Computed values

r²SCAN shifted to the HSE06 gap predicts that orthorhombic AsGd₂LiS₂ (Immm, No. 71) has an optical absorption coefficient for vertical transitions at a wavelength of 589 nm of 7.7 per μm.
r²SCAN+rVV10 shifted to the HSE06 gap gives tetragonal Cl₄Fr₂I₂Pd (I4/mmm, No. 139) an optical absorption coefficient for vertical transitions at a wavelength of 589 nm of 45 per μm.